Computed values

We ran r2SCAN on the (11-20) HgPbO3 surface (space group R-3) (5.8 Å thick layer) and found that its VBM depth below vacuum is 7.07 eV.
When an ultrathin sheet of Mg2VBr6 (space group C2/m) (1L) is calculated with r²SCAN+D3(BJ), the VBM depth below vacuum is 5.40 eV.
We ran LDA on the (010) surface of PbSnSSe (space group P21/m) (4.2 Å film) and found that its VBM depth below vacuum is 4.98 eV.
We ran r²SCAN-L on a (100) film of HgZnS2 (about 10 Å thick (on the ordered crystal's own axes), with Se for the outermost S) and found that its VBM depth below vacuum is 5.71 eV.
When Vac_S^{0} (site 2 of 9) in a sheet of HfSn4S9Se (cell size N_atoms = 30) is calculated with HSE06, the VBM depth below vacuum is 5.93 eV.
We ran HSE06 on the (100) RbLi2F3 surface (space group I4/mmm) (5.8 Å thick layer) and found that its VBM depth below vacuum is 8.20 eV.
When the (11-20) Y2NiZnO6 surface (space group R-3) (5.4 Å thick layer) is calculated with HSE06, the VBM depth below vacuum is 7.30 eV.
When the (001) T-YNbO4 surface (10.9 Å thick layer) is calculated with r²SCAN+D3(BJ), the VBM depth below vacuum is 7.57 eV.
When the (100) surface of InAlAsSb (space group Pmn21) (19.5 Å film) is calculated with SG4, the VBM depth below vacuum is 4.72 eV.
We ran HSE06 on the (101) Zn2SiO4 surface (space group I-42m) (8.1 Å thick layer) and found that its VBM depth below vacuum is 8.14 eV.
We ran r2SCAN on the (10-10) LiTl2TiCl6 surface (space group R-3) (8.0 Å thick layer) (remark: doubtful: the smearing may have much effect on the result) and found that its VBM depth below vacuum is 4.73 eV.
When an ultrathin sheet of Sn2S3 is calculated with TASK, the VBM depth below vacuum is 5.94 eV.